Calculated properties

* interstitial O at the asymmetric 35.4° grain boundary (1 -4 1)/(-11 -4 5) (Σ27) in fcc Cu, site ranked 30 of 91 from the most stable by a learned potential, 1.23 solute atoms per nm²: LAK + Landauer transport (remark: the same calculation in r2SCAN missed its lab check on pure metals' clean boundaries) solute contribution to the specific grain boundary resistance 0.154 fΩ m², resistance-area product 0.326 fΩ m², R̄ 26.9 %, Landauer G/A 0.8253 ×10¹⁵ S/m²
* Ti guest atoms at the symmetric (11-23)[1-100] tilt boundary of hcp Ru, taking the place of ruthenium atoms, 1.21 solute atoms per square nanometre: LAK + Landauer transport (remark: the same calculation in r2SCAN missed its lab check on pure metals' clean boundaries; may not be converged) solute contribution to the specific grain boundary resistance 0.002 fΩ m², resistance-area product 0.659 fΩ m², R̄ 53.5 %, Landauer G/A 0.8126 ×10¹⁵ S/m²
* Ti-decorated bcc Mo Σ11(332)[1-10] symmetric tilt GB, taking the place of molybdenum atoms, 4.3 solute atoms per square nanometre: PBEsol + Landauer transport (remark: the same calculation in r2SCAN missed its lab check on pure metals' clean boundaries; the solute hardly binds there; the solute's site lies off the boundary plane; may not be converged) solute contribution to the specific grain boundary resistance -0.031 fΩ m², resistance-area product 0.855 fΩ m², R̄ 51.6 %, Landauer G/A 0.6033 ×10¹⁵ S/m²
* Si substituting for Ni at the Σ5 (210)[001] symmetric tilt grain boundary in CsCl-type NiAl, 5.45 solute atoms per nm²: PBEsol + Landauer transport (remark: the same calculation in r2SCAN missed its lab check on pure metals' clean boundaries; may not be converged) solute contribution to the specific grain boundary resistance 0.481 fΩ m², resistance-area product 1.26 fΩ m², R̄ 56.4 %, Landauer G/A 0.4460 ×10¹⁵ S/m²